Simulation summary

Compound & System & Functional & Remark & Result \\
\hline
N on O's site near the interface of amorphous HfO2 on amorphous InGa3Zn2O8 & 0.6 Å into the amorphous InGa3Zn2O8 from interface 1 & TASK & one site in one model; a metastable level in HSE06; the same calculation in HSE06 missed its lab check & ε(0/-1) − E$_{VBM}$, a-InGa$_3$Zn$_2$O$_8$ 1.60 eV \\
oxygen interstitial close to the amorphous Al$_2$O$_3$/amorphous InGa$_3$Zn$_2$O$_8$ interface & inside the amorphous Al$_2$O$_3$ film, 3.6 Å off interface 1, +1 state bonded to 1 aluminum and 1 oxygen, -2 state bonded to 4 aluminum & DFT-HSE06 & one site in one model; this method missed its lab check & ε(+1/0) − E$_{VBM}$, a-InGa$_3$Zn$_2$O$_8$ 1.00 eV; E$_c$ − E(+1/0), amorphous InGa$_3$Zn$_2$O$_8$ 1.87 eV; ε(+1/0) − E$_{VBM}$, a-Al$_2$O$_3$ 0.67 eV; E$_c$ − E(+1/0), amorphous Al$_2$O$_3$ 4.77 eV; ε(0/-2) − E$_{VBM}$, a-InGa$_3$Zn$_2$O$_8$ 2.16 eV; E$_c$ − E(0/-2), amorphous InGa$_3$Zn$_2$O$_8$ 0.70 eV \\